Computed values

Formula & System & Functional & Remark & Al 2p3/2 photoelectron peak position on a vacuum-referenced binding-energy scale calibrated with one experimental line [eV] \\
\hline
chlorinated α-Al2O3(0001), with 5.1 terminal Cl and 5.1 bridging OH per nm² & surface Al atom (bonded to 3 O and Cl; 2.1 Å below the surface's top heavy atom; one of 7 alike) & HSE06 ΔSCF on r²SCAN+rVV10 geometries & its lab check passed, but had no case like this; its calibration, in a metal, may not carry over & 81.18 \\